Computed values

r2SCAN run on Ca2SiO3(OH)2(010) surface (space group Pbca, orthorhombic), terminated by CaO2 over CaO finished: calculated band gap energy at the crystal face = 4.27 eV
r2SCAN run on orthorhombic LaInO3 (space group Pnma), (110) surface, ending in O (out of LaO) over half a plane of O, La (out of LaO) and O, from the bulk band edges finished: E_vac − E_CBM = 2.7 eV